Calculated properties

DFT (PBEsol) predicts that hexagonal MgYbGa4 (space group P-6m2) has a ΔEf of -0.43 eV atom⁻¹.
DFT (PBEsol) gives hexagonal MoIr6Rh (space group P-6m2) a mean density of states in a window of roughly ±0.4 eV centred on EF of 0.977 states/eV per atom.
r2SCAN meta-GGA gives the (100) face of orthorhombic ordered Si0.5Sn0.5 (space group Pmna) (4.2 Å film, hydrogen-capped) an excess energy per unit surface area vs. the bulk and free H2 molecules of 0.230 J/m^2.
r2SCAN meta-GGA gives an In_Fe center in cubic BaFeO3 (1 in 8) an a-axis length of 3.968 Å, an average distance from the dopant site to its 6 nearest neighbors of 2.142 Å and a volume change per atom of 2.271 %.
r2SCAN meta-GGA predicts that an Au_Mg center in orthorhombic MgLaNO (space group Pmc2_1) (1 in 8) has an a-axis length of 4.042 Å, a lattice parameter b of 6.229 Å, a cell parameter along the c axis of 5.291 Å, an average distance from the dopant site to its 4 nearest neighbors of 2.609 Å and a volume change per atom of 1.546 %.
DFT (PBEsol) gives the (100) face of tetragonal Fe2PdNi2 (space group P4/mbm) (10.1 Å film) a surface energy γ of 2.23 J/m^2.
HSE06 hybrid DFT predicts that a Si_C center (site 2 of 2) in monoclinic Lu4B3C4 (space group P2/m) (1 in 16) (remark: doubtful: the cells may differ in a second way, such as a distortion that only some of them made, so their differences needn't come from the stated change) has a ΔE_sub of 3.06 eV.
HSE06 hybrid DFT gives a Fe_Cu center in tetragonal Cu2CdSnTe4 (space group I-42m) (12.5% Fe) (remark: doubtful) a calculated largest spacing between adjacent energy levels near the Fermi level of 0.501 eV.
r²SCAN+SOC predicts that an In_Ge center in tetragonal SrPdCuGe2 (space group I-4m2) (1 in 10) has a mean density of states in a window of roughly ±0.4 eV centred on EF of 0.418 states/eV per atom.
PBEsol+DMFT gives the (11-20) face of hexagonal MnPtAl (space group P6_3/mmc) (8.6 Å film) a max. long-lived d moment (PM state) of 3.669 Bohr magnetons and a highest instantaneous on-site magnetic moment of the d electrons of 3.790 Bohr magnetons.
PET-OMat-S (machine-learned potential) gives Fe substituting for Ni in Ru2NiCuAl4 (space group Cm) (1 in 4) a ΔE_sub of 0.65 eV.
HSE06 hybrid DFT predicts that monoclinic Y2HoCs3Se6 (space group C2/m) has a magnetic moment per atom of 0.33 μB per atom.